Simulation summary

When the (001) surface of Zr8CN2 in C2/m (14.6-Å-thick slab) is calculated with DFT (PBEsol), the specific surface energy is 1.7 J m⁻².

We ran rev-vdW-DF2 on the (001) surface of YAl in Cmcm (4.4 Å film) (remark: doubtful: it includes the strain energy of another functional's geometry) and found that its specific surface energy is 1.3 J m⁻².